Computed values

Calculations on SrPbZnO2ICl (Cm) with r2SCAN (remark: without LO-TO splitting) yield a highest zone-center phonon frequency of 641 cm⁻¹. When unstrained Sn (β-Sn, I41/amd) is measured, the highest zone-centre phonon is 132.5 cm⁻¹ (Γ5 mode, neutron scattering). With PET-OMat-S (machine-learned potential), we obtain for β-Sn (I41/amd) (-1.2% uniaxial strain along [100]) (remark: without LO-TO splitting) a highest zone-center phonon frequency of 114 cm⁻¹. With PBEsol, we obtain for trigonal Al2In2AsSb3 (P3m1) (remark: without LO-TO splitting) a highest zone-center phonon frequency of 341 cm⁻¹. With r2SCAN, we obtain for tetragonal InCu5F8 (I-4) (remark: without LO-TO splitting) a highest zone-center phonon frequency of 470 cm⁻¹.